Computed values

In2Ga2PAs3 (Pm), neutral In vacancy (next to 3 As and 1 P), 32-atom cell, from the pure elements; SevenNet-l3i5 (machine-learned potential); ΔE_f 1.96 eV
Ti₃GeO₈ (P2); DFT-r2SCAN; theoretical largest energy gap near the Fermi level 2.570 eV; theoretical energy separation between the highest filled and lowest empty states 2.570 eV
Nb5Pt4Cu (P4/mmm), (110) surface, 5.9 Å film; DFT-HSE06 (remark: doubtful: it includes the strain energy of another functional's geometry); surface energy per unit area 2.50 J/m2
BeP2 (C2/c), Pb substituting for P (site 1 of 5), 1 in 16; vdW-DF2; theoretical largest energy gap near the Fermi level 0.241 eV; theoretical energy separation between the highest filled and lowest empty states 0.000 eV
MgTl₂SnS₄ (I4̄2m); DFT (LDA); theoretical largest energy gap near the Fermi level 0.699 eV; theoretical energy separation between the highest filled and lowest empty states 0.699 eV
ordered In₀.₆Al₀.₄P₀.₂As₀.₈ (100) surface (Imm2), 4.1-Å-thick slab; DFT (LDA); electron affinity (EA) 3.74 eV
wurtzite-kesterite Ag₂ZnSiS₄, antimony on the sulfur site (site 2 of 4), sublattice concentration 1/16; r2SCAN+D3(BJ)-ATM; cell spin magnetic moment 1 μ_B; largest local spin magnetic moment μ_spin 0.248 μ_B
wurtzite GaAs, rhodium on the gallium site, sublattice concentration 1/24; vdW-DF3-opt1 (remark: doubtful: it includes the strain energy of another functional's geometry); energy of substitution 1.71 eV
ScNi₂Al₂ (P4/nmm); DFT-PBEsol; lowest optical phonon frequency at Γ (imaginary shown as negative) 77.26 cm^-1
Nb₂Co₃Zn₂ (R3̄m); PBEsol+DMFT; largest persistent d-electron local moment in the paramagnet 0.579 μ_B; largest instantaneous d-shell magnetic moment 1.743 μ_B; quasiparticle mass renormalization 1.697
SmPdP (112̄0) surface (P6₃/mmc), 6.2-Å-thick slab; DFT-PBEsol; surface energy per unit area 1.45 J/m2
Mg4Au3In (R-3m); DFT-PBEsol; average volume per atom 18.3 A^3/atom
Sr₃Bi₂ (112̄0) surface (P3̄m1), 14.1-Å-thick slab; HSEsol; electron affinity (EA) 2.98 eV
LiNbO3-type ZnSnO3 (R3c), Ir substituting for Sn, 1 in 8; DD-RSH-CAM; theoretical largest energy gap near the Fermi level 3.451 eV; theoretical energy separation between the highest filled and lowest empty states 3.451 eV; cell spin magnetic moment 1 μ_B; largest local spin magnetic moment μ_spin 0.682 μ_B [experimental value: undoped ZnSnO3 (R3c): band gap 3.4 eV]
ScNi, (110) slab, ≈9-Å-thick layer; BEEF-vdW; average DOS within approximately ±0.2 eV of the Fermi level 0.669 states/eV per atom
V₅Mn₆Al (Immm), neutral vanadium vacancy (site 1 of 3), 24-atom host supercell, chemical potentials taken from the elemental phases; DFT-r2SCAN (remark: doubtful); ΔE_f 2.78 eV